Computed values

Within LAK on r2SCAN geometries, an O atom (bonded to 3 In and 1 Zn at 1.92 to 2.39 Å) in amorphous phase of In-Ga-Zn-O with 1:2:1 cation stoichiometry (quenched sample no. 3, free of defects) (remark: such values missed their lab check; a learned potential made the glass; the sign means little, as η is near 1) is found to have a ¹⁷O quadrupole coupling constant (C_Q) of -1.90 MHz.
Within r²SCAN, an O atom (bonded to 2 In and 1 Ga; 2.42 Å from the defect) at interstitial H (charge +1; as a hydroxyl; nearest metals In at 2.5 Å, In at 2.7 Å, In at 2.7 Å, Zn at 2.7 Å and Ga at 2.7 Å) in a-InGaZnO4 cooled at a rate of 3 × 10¹² K/s (remark: such values missed their lab check; a learned potential made the glass) is found to have a ¹⁷O quadrupole coupling constant (C_Q) of 5.06 MHz and a quadrupolar asymmetry parameter η_Q of 0.50.
Within HSE06 on r2SCAN geometries, an O atom (bonded to 3 Ga and 1 Zn; to 3 Ga without the defect; 2.60 Å from the defect) at an O vacancy holding two H (charge +2; as one H on metal and a hydroxyl; the missing O was bonded to 2 Ga and 2 Zn; nearest metals Ga at 1.8 Å, Zn at 2.2 Å, Ga at 2.3 Å, Zn at 2.5 Å and Ga at 3.2 Å) in amorphous gallium-zinc oxide (5:1 Ga:Zn) (remark: such values missed their lab check; a learned potential made the glass; the sign means little, as η is near 1) is found to have a ¹⁷O quadrupole coupling constant (C_Q) of 2.37 MHz.
An O atom (neighbours Ga at 1.90 Å (which has 4 O), In at 2.10 Å (5 O), In at 2.22 Å (5 O), In at 2.32 Å (6 O); 2.71 Å from the defect) at an O vacancy holding one H (charge +1; as H on metal; the missing O was bonded to 3 In; nearest metals In at 2.1 Å, In at 2.3 Å, In at 2.4 Å, In at 2.9 Å and Zn at 3.2 Å) in amorphous phase of In-Ga-Zn-O with 10:1:1 cation stoichiometry was studied in LAK on r2SCAN geometries (remark: such values missed their lab check; a learned potential made the glass), where its ¹⁷O quadrupole coupling constant (C_Q) equals 3.17 MHz and its quadrupolar asymmetry parameter η_Q equals 0.14.
An O atom (bonded to 4 In; 3.57 Å from the defect) at an O vacancy holding one H (charge +1; as H on metal; the missing O was bonded to 4 In; nearest metals In at 2.2 Å, In at 2.2 Å, In at 2.4 Å, In at 2.6 Å and In at 3.6 Å) in In2O3 in the amorphous phase was studied in LAK on r2SCAN geometries (remark: such values missed their lab check; a learned potential made the glass; includes a lasting rearrangement of the glass), where its ¹⁷O quadrupole coupling constant (C_Q) equals -2.77 MHz.
An O atom (bonded to 1 In and 2 Ga; 3.00 Å from the defect) at an O vacancy holding two H (charge 0; as two H on metals; the missing O was bonded to 2 In and 1 Ga; nearest metals In at 1.8 Å, Ga at 1.8 Å, In at 2.3 Å, Ga at 3.1 Å and Ga at 3.2 Å) in amorphous phase of In-Ga-Zn-O with 1:3:2 cation stoichiometry was studied in LAK on r2SCAN geometries (remark: such values missed their lab check; a learned potential made the glass), where its ¹⁷O quadrupole coupling constant (C_Q) equals 5.26 MHz.
An O atom (bonded to 1 In, 1 Ga and 1 Zn; to 2 In, 1 Ga and 1 Zn without the defect; 3.12 Å from the defect) at interstitial H (charge -1; as a hydroxyl; nearest metals Ga at 2.4 Å, Ga at 2.7 Å, In at 2.7 Å, Ga at 2.8 Å and Ga at 3.1 Å) in amorphous phase of In-Ga-Zn-O with 2:1:1 cation stoichiometry was studied in r²SCAN (remark: such values missed their lab check; a learned potential made the glass; the structure isn't a minimum in HSE06; it may ionize in a larger cell; metals trap two of the electrons, and in HSE06 such forms are almost never as stable as charge +1; the sign means little, as η is near 1), where its ¹⁷O quadrupole coupling constant (C_Q) equals 4.05 MHz and its quadrupolar asymmetry parameter η_Q equals 0.95.
An O atom (bonded to 1 In and 2 Ga; 3.30 Å from the defect) at an O vacancy holding one H (charge -1; as H on metal; the missing O was bonded to 1 In and 2 Ga; nearest metals Ga at 1.6 Å, Ga at 2.2 Å, In at 2.5 Å, Ga at 2.7 Å and Ga at 3.5 Å) in amorphous phase of In-Ga-Zn-O with 2:3:1 cation stoichiometry was studied in HSE06 on r2SCAN geometries (remark: such values missed their lab check; a learned potential made the glass; it may ionize in a larger cell; metals trap two of the electrons, and in HSE06 such forms are almost never as stable as charge +1), where its ¹⁷O quadrupole coupling constant (C_Q) equals -3.72 MHz.